compound & symmetry & system & method & remark & result \\
\hline
HfNbPtS6 & P3m1 & - & rVV10 & - & electronic density of states near the Fermi level (within about 0.2 eV) 0.301 states/eV per atom; G_VRH 28.46 GPa; polycrystalline Young's modulus (Hill) 70.64 GPa; second-order elastic constant C11 148.9 GPa; second-order elastic constant C12 37.23 GPa; second-order elastic constant C13 17.14 GPa \\
InAl2GaN2Sb2 & Pm & - & HISS & - & electronic density of states near the Fermi level (within about 0.2 eV) 0.084 states/eV per atom \\
PtNiGe2Si2 & R-3m & -1.2% [0001] uniaxial strain & optPBE-vdW & - & electronic density of states near the Fermi level (within about 0.2 eV) 0.335 states/eV per atom \\
FeCo4Pd & P2/m & - & r²SCAN & - & electronic density of states near the Fermi level (within about 0.2 eV) 0.670 states/eV per atom; electron spin polarization in an energy window around EF -61.05 %; highest spin magnetic moment among all atomic sites 3.103 μB \\
anti-CdCl2-type diyttrium carbide & - & (0001) biaxial strain, ε = -0.8% & GGA-PBEsol & - & electronic density of states near the Fermi level (within about 0.2 eV) 0.914 states/eV per atom; average vF 2.381 10⁵ m/s; strain energy 1.620 meV atom⁻¹; mean biaxial stress (tension positive) -1.520 GPa \\
Ga2BiSbSe4Te2 & Cm & - & r2SCAN+D3(BJ) & - & electronic density of states near the Fermi level (within about 0.2 eV) 0.031 states/eV per atom \\
CoNiAl2 & Cm & - & HSE & - & electronic density of states near the Fermi level (within about 0.2 eV) 0.330 states/eV per atom; average vF 5.270 10⁵ m/s \\
Zr2TaB6 & P6/mmm & - & MS1 & - & electronic density of states near the Fermi level (within about 0.2 eV) 0.198 states/eV per atom \\
ZnNbF6 & P312 & at 15 GPa & r²SCAN & - & electronic density of states near the Fermi level (within about 0.2 eV) 1.199 states/eV per atom \\
TiSnSe4 & C2/m & +2.4% biaxial strain parallel to (100), zero out-of-plane strain & r2SCAN+D3(BJ) & - & electronic density of states near the Fermi level (within about 0.2 eV) 0.257 states/eV per atom; strain energy 10.43 meV atom⁻¹; mean biaxial stress (tension positive) 2.799 GPa \\
Ru3Mo3N4 & P4mm & on the lattice of Nb3Mo3N4 & r²SCAN & - & electronic density of states near the Fermi level (within about 0.2 eV) 0.692 states/eV per atom; electron spin polarization in an energy window around EF -24.98 %; highest spin magnetic moment among all atomic sites 0.946 μB \\
Ta2Pt & I4/mmm & - & AM05 & - & electronic density of states near the Fermi level (within about 0.2 eV) 0.959 states/eV per atom; average vF 3.903 10⁵ m/s \\
NbMoN & Pmn21 & - & r²SCAN & - & electronic density of states near the Fermi level (within about 0.2 eV) 0.656 states/eV per atom; polarization-averaged intraband plasma energy 4.865 eV; direction-averaged resistivity scaling figure of merit (ρ0λ) 9.435 10⁻¹⁶ Ω m² \\
NbTi2SiC4 & P3m1 & - & HSE & - & electronic density of states near the Fermi level (within about 0.2 eV) 0.407 states/eV per atom \\
AlB2-type TiB2 & P6/mmm & +2.4% biaxial strain in the (10-10) plane & r²SCAN & - & electronic density of states near the Fermi level (within about 0.2 eV) 0.138 states/eV per atom; strain energy 18.94 meV atom⁻¹; mean biaxial stress (tension positive) 14.14 GPa \\
α-VIr & Cmmm & - & r2SCAN+SOC & - & electronic density of states near the Fermi level (within about 0.2 eV) 0.531 states/eV per atom; average vF 2.950 10⁵ m/s \\
Ti4HfRu & P4/mmm & - & DFT-LDA & - & electronic density of states near the Fermi level (within about 0.2 eV) 1.125 states/eV per atom \\
L12 Au3Cu & - & -3% [111] uniaxial strain & r2SCAN+D3(BJ) & doubtful & electronic density of states near the Fermi level (within about 0.2 eV) 0.285 states/eV per atom; average vF 9.506 10⁵ m/s; strain energy 5.332 meV atom⁻¹ \\
LaYPd4Al2 & P-6m2 & - & r²SCAN & - & electronic density of states near the Fermi level (within about 0.2 eV) 0.505 states/eV per atom \\
V2Cu3Ir3 & P-6m2 & at the lattice parameters of V2Ru3Ir3 & HSE & - & electronic density of states near the Fermi level (within about 0.2 eV) 0.414 states/eV per atom \\
TaTiW3 & I4mm & - & HSE & - & electronic density of states near the Fermi level (within about 0.2 eV) 0.758 states/eV per atom \\
CdCo2P2 & I4/mmm & - & HSE & - & electronic density of states near the Fermi level (within about 0.2 eV) 0.292 states/eV per atom \\
rock-salt InAs & Fm-3m & - & HSE & - & electronic density of states near the Fermi level (within about 0.2 eV) 0.492 states/eV per atom; average vF 8.737 10⁵ m/s \\
MgYCu2Si2 & P-3m1 & - & vdW-DF-C09 & - & electronic density of states near the Fermi level (within about 0.2 eV) 0.362 states/eV per atom \\